## (11-20) trigonal NiAgCu$_{4}$ surface (space group P-3m1, No. 164), 7.8 Å thin film
vdW-DF-C09 results
remark: doubtful: it includes the strain energy of another functional's geometry
surface energy: 2.1 J/m2

## (101) δ′-Ti$_{2}$N surface (space group I4$_{1}$/amd, No. 141), 7.4 Å thin film
DFT-r2SCAN results
surface energy: 2.6 J/m2